Compound	System	Theory	Remark	Transition level above valence band (0/-1) [eV]	Transition level below conduction band (0/-1) [eV]
diamond (carbon)	vacancy (V_C), total spin moment of 0 μB in the 0 charge state and 1 μB in the -1 charge state, with a metastable structure in the -1 charge state	HISS	the spin is unsure; may be a broken-symmetry spin state; this method missed its lab check	3.04	2.98